DFT results

| formula | space group | lab value | method | electronic permittivity by r2SCAN |
|---|---|---|---|---|
| AcSCl | No. 216 | - | r2SCAN | 4.36 |
| GaAl2N3 | No. 36 | - | r2SCAN | 4.57 |
| AlTe | No. 194 | - | r2SCAN | 7.53 |
| Cs4Li4Cu2Ga2Se5S3 | No. 5 | - | r2SCAN | 4.63 |
| TlHg3TiTa3O14 | No. 166 | - | r2SCAN | 6.77 |
| ZrSiO4 | No. 141 | electronic permittivity = 3.84 (zircon, at optical frequencies, approximate) | r2SCAN | 3.87 |
| SbPS4 | P-1 | - | r2SCAN | 5.71 |
| double perovskite Ca2MgWO6 | - | - | r2SCAN | 4.09 |
| Sr7Zr(BO3)6 | No. 148 | - | r2SCAN | 3.00 |
| LiGeB6 | No. 64 | - | r2SCAN | 7.88 |
| SrLaAlO4 | No. 63 | SrLaAlO4 (tetragonal, I4/mmm): electronic permittivity = 4.2 (along a, infrared reflectance) | r2SCAN | 4.03 |
| RaHgTe2 | No. 140 | - | r2SCAN | 7.23 |
| W6PoSe6S5 | No. 157 | - | r2SCAN | 11.60 |
| Pd2S3 | Pmmn | - | r2SCAN | 9.83 |
| scheelite-type CaMoO4 | - | - | r2SCAN | 3.75 |
| Ge2S3 | No. 162 | - | r2SCAN | 5.11 |